Calculated properties

[rev-vdW-DF2] OH adsorbed on the MeCp-precovered Rh(111) surface (1.9 MeCp/nm²), 1.57 nm² cell: shortest bond from adsorbate O to surface Rh = 2.14 Å, O-H bond length within the adsorbate = 0.98 Å
[DD-RSH-CAM] ordered ZnSe0.25S0.75 (P-43m, no. 215), In_Zn center, an ordered alloy (remark: a further charge may be stable; this method missed its lab check): highest stable charge = 1 e, lowest stable charge = -1 e
[DD-PBE0 on HSE06 geometries] monoclinic ZrO2 (P21/c), Mg on Zr's site next to Ti on Zr's site, charge -1, spin 1/2, about C1 symmetry, nucleus: Mg with 6 O at 2.10 to 2.27 Å, part of the defect, 2.17 Å from the atom with the most spin (remark: this charge is never the stable one; the isotropic part lacks core polarization): isotropic ²⁵Mg hyperfine coupling a = 2.22 MHz, axial ²⁵Mg hyperfine coupling b (A∥ = a + 2b) = -0.26 MHz
[r2SCAN-D4//ωB97X-D3(BJ)] product complex of the gas-phase ligand exchange Mo((CH3)3CN)2(N(CH3)2)2 + AlH(CH3)2 → MoH((CH3)3CN)2(N(CH3)2) + Al(N(CH3)2)(CH3)2, singlet (remark: not checked against measurements): enthalpy at 298 K relative to the separated reactants = -199.1 kJ/mol
[r²SCAN] arsenic occupying an indium lattice site near the interface of HfO2 on In-terminated InAs(001), 0.9 Å into the InAs from interface 2, the lower cation-terminated (001) face of InAs against HfO2, at a site bonded to 2 As + 2 O (remark: one site in one model; one charge is only metastable; the same calculation in HSE06 missed its lab check): transition level above valence band of InAs (+2/+1) = 0.54 eV, transition level above valence band of InAs (+2/0) = 0.37 eV, transition level above valence band of InAs (+1/0) = 0.20 eV
[DD-r2SCAN] 2H-AlN, Zr_Al-Ca_Al associate, in its lowest form at each charge (remark: not checked against measurements): relaxation volume (charge 0) = 20.5 Å³, slope of the formation energy with tensile biaxial strain in the (001) plane (charge 0) = -542 meV/%, slope of the formation energy with tensile strain under uniaxial stress along [100] (charge 0) = -193 meV/%
[DD-PBE0 on HSE06 geometries] α-Al2O3, Be_Al center, charge +2, spin 3/2, about C3 symmetry, nucleus: Al with 6 O at 1.85 to 1.97 Å, 1.92 Å from the atom with the most spin, mean of 3 alike: net spin on the atom (in its Voronoi cell) = -0.006 electrons
[r²SCAN] AlCo (Pm-3m, no. 221), (110) slab, 16.0 Å slab, relaxed in the 1×1 cell, cut between atomic planes 1.99 Å apart, with Co and Al outermost on both sides, for the Co atom 2.12 Å below the outermost atom: outward displacement from the bulk site = -0.02 Å, lateral displacement from the bulk site = 0.00 Å, Bader charge = -1.80 e, shortest Co-Al distance = 2.415 Å